DFT results

* TiBiTe2 (P-6m2): PET-OMat-S (machine-learned potential) shear modulus (Hill average) 23.60 GPa, Young's modulus (Hill average) 60.44 GPa, elastic constant C11 64.58 GPa, elastic constant C12 28.37 GPa, elastic constant C13 21.82 GPa, elastic constant C33 166.5 GPa
* ZnPb2MgSe4 (P-42m): DFT-HSE06 mean electron effective mass 0.30 m_e
* CoGaGe (F-43m): DFT-PBEsol volume 14.4 Å³/atom
* MgGa2S4 (P-42m): DFT-r2SCAN formation energy -1.08 eV/atom
* Al3CuRh2W2 (P4mm): LAK density of states within about 0.2 eV of the Fermi level 0.495 states/eV per atom
* BeSe2 (C2/m): DFT-PBEsol density of states within about 0.2 eV of the Fermi level 0.218 states/eV per atom, mean Fermi velocity 4.463 10⁵ m/s
* Al4As2PSb (I-4), on the lattice of Ga4As2PSb: DFT-PBEsol (remark: without LO-TO splitting) highest zone-center phonon frequency 398 cm-1
* CoRu2Ta (P4/mmm): PET-OMat-S (machine-learned potential) (remark: without LO-TO splitting) highest zone-center phonon frequency 207 cm-1